Computed values

r2SCAN+rVV10 gives 3R-niobium(IV) selenide [R3m] a reflectance (450 nm) of 39 %, a reflectance (550 nm) of 35 %, a reflectance (633 nm) of 32 % and a reflectance (650 nm) of 32 %.

r2SCAN meta-GGA predicts that the Pt-Cu-Au compound Pt2Cu2Au3 [P-1] has a reflectance (450 nm) of 56 %, a reflectance (550 nm) of 60 %, a reflectance (633 nm) of 63 % and a reflectance (650 nm) of 64 %.

r2SCAN meta-GGA gives the niobium copper phosphide Nb2CuP [P21/m] a reflectance (450 nm) of 50 %, a reflectance (550 nm) of 51 %, a reflectance (633 nm) of 53 % and a reflectance (650 nm) of 54 %.

r2SCAN meta-GGA gives the Hf-Pt-Cu compound Hf3Pt12Cu [P4/mmm] a reflectance (450 nm) of 58 %, a reflectance (550 nm) of 58 %, a reflectance (633 nm) of 60 % and a reflectance (650 nm) of 60 %.

r2SCAN meta-GGA predicts that the uranium cobalt germanide UCo2Ge2 [I4/mmm] has a reflectance (450 nm) of 44 %, a reflectance (550 nm) of 45 %, a reflectance (633 nm) of 48 % and a reflectance (650 nm) of 48 %.

r2SCAN meta-GGA gives A15 Mo3Al a reflectance (450 nm) of 56 %, a reflectance (550 nm) of 60 %, a reflectance (633 nm) of 59 % and a reflectance (650 nm) of 59 %.

r2SCAN meta-GGA gives Pd2TaIn [P4/mmm] a reflectance (450 nm) of 42 %, a reflectance (550 nm) of 47 %, a reflectance (633 nm) of 54 % and a reflectance (650 nm) of 54 %.

r2SCAN meta-GGA gives the lanthanum palladium gold antimonide La2Pd4AuSb3 [P-4m2] a reflectance (450 nm) of 40 %, a reflectance (550 nm) of 47 %, a reflectance (633 nm) of 46 % and a reflectance (650 nm) of 46 %.

r2SCAN meta-GGA gives the lanthanum palladium aluminum boride La2Pd6AlB [R-3m] a reflectance (450 nm) of 47 %, a reflectance (550 nm) of 49 %, a reflectance (633 nm) of 45 % and a reflectance (650 nm) of 45 %.

r2SCAN meta-GGA gives Pd5Si [C2/m] a reflectance (450 nm) of 56 %, a reflectance (550 nm) of 62 %, a reflectance (633 nm) of 66 % and a reflectance (650 nm) of 66 %.

r2SCAN meta-GGA predicts that elemental magnesium (Mg) [R-3m] has a reflectance (450 nm) of 92 %, a reflectance (550 nm) of 93 %, a reflectance (633 nm) of 93 % and a reflectance (650 nm) of 93 %.

r2SCAN meta-GGA predicts that Y4RuRh [I41/amd] has a reflectance (450 nm) of 47 %, a reflectance (550 nm) of 42 %, a reflectance (633 nm) of 47 % and a reflectance (650 nm) of 48 %.

r2SCAN meta-GGA gives Ca2RhGa3 [P63/mmc] a reflectance (450 nm) of 54 %, a reflectance (550 nm) of 54 %, a reflectance (633 nm) of 54 % and a reflectance (650 nm) of 55 %.

r2SCAN meta-GGA gives Y2NiPtGa4 [Amm2] a reflectance (450 nm) of 48 %, a reflectance (550 nm) of 53 %, a reflectance (633 nm) of 56 % and a reflectance (650 nm) of 56 %.

r2SCAN meta-GGA gives the Zr-Rh compound ZrRh2 [C2/m] a reflectance (450 nm) of 54 %, a reflectance (550 nm) of 53 %, a reflectance (633 nm) of 53 % and a reflectance (650 nm) of 53 %.

r2SCAN meta-GGA predicts that the Mg-Pd-Pt compound Mg2Pd3Pt [Cmmm] has a reflectance (450 nm) of 57 %, a reflectance (550 nm) of 61 %, a reflectance (633 nm) of 61 % and a reflectance (650 nm) of 61 %.

r2SCAN meta-GGA predicts that the Sr-Zn-Ga-Al compound SrZnGaAl2 [I4mm] has a reflectance (450 nm) of 56 %, a reflectance (550 nm) of 59 %, a reflectance (633 nm) of 54 % and a reflectance (650 nm) of 53 %.

r2SCAN meta-GGA predicts that the calcium copper silver antimonide Ca2Cu3AgSb4 [P-4m2] has a reflectance (450 nm) of 48 %, a reflectance (550 nm) of 43 %, a reflectance (633 nm) of 38 % and a reflectance (650 nm) of 36 %.

r2SCAN meta-GGA gives the nickel aluminum silicide Ni6Al3Si [P21/m] a reflectance (450 nm) of 42 %, a reflectance (550 nm) of 48 %, a reflectance (633 nm) of 53 % and a reflectance (650 nm) of 54 %.

r2SCAN meta-GGA gives NbNi6Ge [P-6m2] a reflectance (450 nm) of 61 %, a reflectance (550 nm) of 60 %, a reflectance (633 nm) of 63 % and a reflectance (650 nm) of 63 %.

r2SCAN meta-GGA predicts that BaZnP2 [I4/mmm] has a reflectance (450 nm) of 27 %, a reflectance (550 nm) of 20 %, a reflectance (633 nm) of 23 % and a reflectance (650 nm) of 28 %.

r2SCAN+rVV10 predicts that the samarium ytterbium selenide SmYbSe3 [Cmcm] has a reflectance (450 nm) of 24 %, a reflectance (550 nm) of 24 %, a reflectance (633 nm) of 22 % and a reflectance (650 nm) of 22 %.

r2SCAN meta-GGA predicts that the Mg-Pd compound MgPd3 [I4/mmm] has a reflectance (450 nm) of 58 %, a reflectance (550 nm) of 59 %, a reflectance (633 nm) of 57 % and a reflectance (650 nm) of 56 %.

r2SCAN meta-GGA gives V4W2Al3 [P-1] a reflectance (450 nm) of 53 %, a reflectance (550 nm) of 54 %, a reflectance (633 nm) of 55 % and a reflectance (650 nm) of 55 %.

r2SCAN meta-GGA predicts that the Y-Sc-Rh compound Y4ScRh5 [P4/mmm] has a reflectance (450 nm) of 30 %, a reflectance (550 nm) of 44 %, a reflectance (633 nm) of 54 % and a reflectance (650 nm) of 57 %.

r2SCAN meta-GGA predicts that the yttrium nickel phosphide YNi5P2 [Immm] has a reflectance (450 nm) of 42 %, a reflectance (550 nm) of 50 %, a reflectance (633 nm) of 55 % and a reflectance (650 nm) of 56 %.

r2SCAN meta-GGA gives LaRhPdAu [Pmmm] a reflectance (450 nm) of 49 %, a reflectance (550 nm) of 50 %, a reflectance (633 nm) of 52 % and a reflectance (650 nm) of 51 %.

r2SCAN meta-GGA gives the magnesium rhodium zinc boride Mg3Rh3Zn2B [P-62m] a reflectance (450 nm) of 51 %, a reflectance (550 nm) of 48 %, a reflectance (633 nm) of 52 % and a reflectance (650 nm) of 53 %.

r2SCAN meta-GGA predicts that ScFe2C2 [Fddd] has a reflectance (450 nm) of 46 %, a reflectance (550 nm) of 50 %, a reflectance (633 nm) of 49 % and a reflectance (650 nm) of 49 %.

r2SCAN+U+rVV10 gives the indium vanadium chloride InV2Cl6 [P-31m] a reflectance (450 nm) of 13 %, a reflectance (550 nm) of 10 %, a reflectance (633 nm) of 8 % and a reflectance (650 nm) of 8 %.

r2SCAN meta-GGA predicts that Ca2AuSn2 [C2/m] has a reflectance (450 nm) of 54 %, a reflectance (550 nm) of 50 %, a reflectance (633 nm) of 50 % and a reflectance (650 nm) of 49 %.

r2SCAN meta-GGA predicts that Ba2Al2Ge2P [C2/m] has a reflectance (450 nm) of 41 %, a reflectance (550 nm) of 37 %, a reflectance (633 nm) of 36 % and a reflectance (650 nm) of 36 %.